Computed values

When a potassium substitutional on strontium in cubic perovskite FeSrO₃ (1 out of 8) is calculated with hybrid DFT (HSE06), the substitutional energy is 4.8 eV.

When a carbon substitutional on nitrogen in hexagonal FeBa₃N₃ (No. 176) (1 out of 12) is calculated with DFT (r2SCAN) (remark: doubtful: it includes the strain energy of another functional's geometry), the substitutional energy is 2.2 eV.